Computed values

a free-standing (110) slab of tetragonal (P42/nmc) Hf$_{0.5}$Zr$_{0.5}$O$_2$ with 2 cation layers (indices in the a, b, c = 3.6, 3.6, 5.2 Å setting, Hf/Zr alternating plane by plane, after adsorption of 2 H$_2$O per side per 26 Å² cell) was studied in one-shot HSE06 on r²SCAN+rVV10 orbitals and geometries (remark: not checked against measurements; sensitive to the arrangement of H; the k-mesh can miss a band edge), where its ionisation energy (mean of both faces) equals 6.41 eV, its electron affinity (mean of both faces) equals 0.56 eV and its computed band gap (counting any surface states) equals 5.8 eV. an m-HfO$_2$ (110) slab in vacuum (P21/c, 8 cation layers) (1-by-2 cell, both faces clean) was studied in one-shot HSE06 on r²SCAN+rVV10 orbitals and geometries (remark: this method missed its lab check; the k-mesh can miss a band edge), where its ionisation energy (from the bulk band edge, mean of both faces) equals 6.93 eV. a free-standing (011) slab of polar orthorhombic (Pca21) ZrO$_2$ with 8 cation layers (spontaneous polarization along c, positive termination gains 1 F⁻ and negative termination gains 1 H⁺, both per 38 Å²) was studied in one-shot HSE06 on r²SCAN+rVV10 orbitals and geometries (remark: not checked against measurements; sensitive to the arrangement of H; the k-mesh can miss a band edge), where its ionisation energy (polarization's positive face) equals 8.91 eV, its ionisation energy (polarization's negative face) equals 6.53 eV, its electron affinity (polarization's positive face) equals 3.90 eV, its electron affinity (polarization's negative face) equals 1.52 eV and its computed band gap (counting any surface states) equals 5.0 eV.